Simulation summary

At the GGA-PBEsol level, Mn diffusion along the Σ3(111)[1-10] symmetric tilt GB in fcc Cu (remark: the same calculation in r2SCAN missed its lab check) shows an activation energy for diffusion along [1-10] (including any defect formation energy) of 2.02 eV, an activation energy for diffusion along [11-2] (including any defect formation energy) of 2.02 eV, an activation energy in the easiest direction minus the bulk value of -0.01 eV and an activation energy in the easiest direction minus the bulk value, plus the segregation energy of 0.01 eV. According to RPBE, Si diffusing along a symmetric Σ5 (310)[001] tilt boundary in BCC molybdenum (remark: the same calculation in r2SCAN missed its lab check) has an activation energy for diffusion along [001] (including any defect formation energy) of 1.99 eV, an activation energy for diffusion along [1-30] (including any defect formation energy) of 1.99 eV, an activation energy in the easiest direction minus the bulk value of -1.79 eV and an activation energy in the easiest direction minus the bulk value, plus the segregation energy of -2.32 eV.